First-principles data

Sr3Ga2SnGe in Imm2 by SevenNet-l3i5 (machine-learned potential) → bulk modulus B 35 GPa
AlCu₆Rh in P4/mmm by PBEsol → bulk modulus B 173 GPa
ordered Mg₀.₂₅Cd₀.₂₅Zn₀.₅O in Pmm2 by PET-OMAD-S+D3(BJ) (machine-learned potential) → bulk modulus B 130 GPa
Cu₂InMg₃ in P4/mmm by MACE-MPA-0 (machine-learned potential) → bulk modulus B 49 GPa
AuInZr in P6₃mc by PET-OMat-S (machine-learned potential) → bulk modulus B 92 GPa
Cu4As in I4/m by PET-OMAD-S (machine-learned potential) → bulk modulus B 126 GPa
BaCdCu₂P₂ in P3̄m1 by HSE06 → bulk modulus B 76 GPa
Ga₂Ru₃Ta in P4/mmm by HSE06 → bulk modulus B 244 GPa